Compound & Space group & System & Method & Result \\
\hline
FeRh4AuGa2 & P4/mmm & biaxial ε∥ = -1.5%, (001) plane & PBEsol & unit-cell parameter a 3.995 Å; unit cell dimension c 6.890 Å; mass per unit volume 12.14 g/cc; mean nearest-neighbour (NN) spacing 2.597 Å; shortest Au–neighbor distance in the first coordination shell 2.724 Å; longest Au–X distance (X = first-shell neighbor) 2.825 Å \\
SrY2F8 & P4/mmm & - & r²SCAN & unit-cell parameter a 5.383 Å; unit cell dimension c 5.857 Å; mass per unit volume 4.084 g/cc; mean nearest-neighbour (NN) spacing 2.304 Å \\
RhCu11 & C2/m & - & r²SCAN & unit-cell parameter a 8.469 Å; unit-cell edge length b 7.694 Å; unit cell dimension c 4.382 Å; mass per unit volume 9.501 g/cc; mean nearest-neighbour (NN) spacing 2.514 Å; conventional unit-cell parameter β 101.0 deg \\
Pb3ZrTi2O9 & Pm & ε_[001] = +1.6%, uniaxial & r²SCAN & unit-cell parameter a 5.806 Å; unit-cell edge length b 3.966 Å; unit cell dimension c 9.127 Å; mass per unit volume 7.783 g/cc; mean nearest-neighbour (NN) spacing 2.024 Å; shortest Zr–neighbor distance in the first coordination shell 1.968 Å \\
Cu2PbS2Te & Imm2 & at 1.5 GPa & PBEsol & unit-cell parameter a 3.874 Å; mass per unit volume 6.520 g/cc; mean nearest-neighbour (NN) spacing 2.362 Å; shortest Cu–neighbor distance in the first coordination shell 2.187 Å; longest Cu–X distance (X = first-shell neighbor) 2.209 Å; ΔV/V -2.322 % \\
Hg3ZnS2Te2 & P3m1 & biaxial ε∥ = +1.2%, (0001) plane & r²SCAN & unit-cell parameter a 4.387 Å; unit cell dimension c 14.14 Å; mass per unit volume 6.952 g/cc; mean nearest-neighbour (NN) spacing 2.565 Å; shortest Te–neighbor distance in the first coordination shell 2.677 Å; longest Te–X distance (X = first-shell neighbor) 2.825 Å \\
Mn2CN2O2 & C2/m & - & rev-vdW-DF2 & unit-cell parameter a 5.101 Å; unit-cell edge length b 3.098 Å; unit cell dimension c 9.064 Å; mass per unit volume 4.217 g/cc; mean nearest-neighbour (NN) spacing 1.593 Å; conventional unit-cell parameter β 90.63 deg \\
Pb2HfTiO6 & Fm-3m & - & r²SCAN & unit-cell parameter a 8.060 Å; mass per unit volume 9.345 g/cc; mean nearest-neighbour (NN) spacing 2.149 Å \\
C6H10Se6 & C2 & external pressure of 6 GPa & r2SCAN+D3(BJ) & unit-cell parameter a 14.62 Å; unit-cell edge length b 5.316 Å; unit cell dimension c 6.584 Å; mass per unit volume 3.685 g/cc; mean nearest-neighbour (NN) spacing 1.337 Å; mean first-shell distance ⟨R⟩ for the Se site 1.785 Å \\
C6H11NO5 & P1 & +1.5% uniaxial strain along [010] & r2SCAN+D3(BJ) & unit-cell parameter a 5.369 Å; unit-cell edge length b 5.876 Å; unit cell dimension c 6.489 Å; mass per unit volume 1.604 g/cc; mean nearest-neighbour (NN) spacing 1.078 Å; shortest N–neighbor distance in the first coordination shell 1.035 Å \\
Sc2HfZr2Co2 & P1 & ε_[100] = -2%, uniaxial & r²SCAN & unit-cell parameter a 5.665 Å; unit-cell edge length b 6.653 Å; unit cell dimension c 7.945 Å; mass per unit volume 7.001 g/cc; mean nearest-neighbour (NN) spacing 2.566 Å; shortest Zr–neighbor distance in the first coordination shell 2.509 Å \\
MgCd2Hg2Te5 & I-4m2 & ε_[001] = -2%, uniaxial & HSE06 & unit-cell parameter a 4.668 Å; unit cell dimension c 31.99 Å; mass per unit volume 6.137 g/cc; mean nearest-neighbour (NN) spacing 2.824 Å; shortest Te–neighbor distance in the first coordination shell 2.795 Å; longest Te–X distance (X = first-shell neighbor) 2.842 Å \\